Computed values

[MACE-MPA-0 (machine-learned potential)] Ba2PdAuP2 [P-6m2], at 4 GPa (remark: without LO-TO splitting): highest zone-center phonon frequency = 253 cm⁻¹